DFT results

gas-phase reaction Ga(mmp)3 → Ga(mmp)2 + mmp, mmp: 1-methoxy-2-methyl-2-propoxo by PBE0-D3(BJ) → shortest Ga-O bond length to the leaving ligand in the reactant 1.797 Å, longest Ga–O distance to the leaving group in the reactant 2.960 Å, cumulative Wiberg-Mayer bond order of the leaving ligand to the remaining fragment 0.80, relaxed force constant of the dissociating bond 299 N/m, Bader fragment charge of the leaving ligand before dissociation -0.68 e, D_e to unrelaxed fragments 410 kJ/mol